DFT results

At the PET-MAD-S 1.6 (machine-learned potential) level, a neutral aluminum monovacancy (VAl) in Ag2GaAlSe4 in I-4, no. 82 (32-atom cell, chemical potentials of the pure elements) shows a formation energy of 4.42 eV.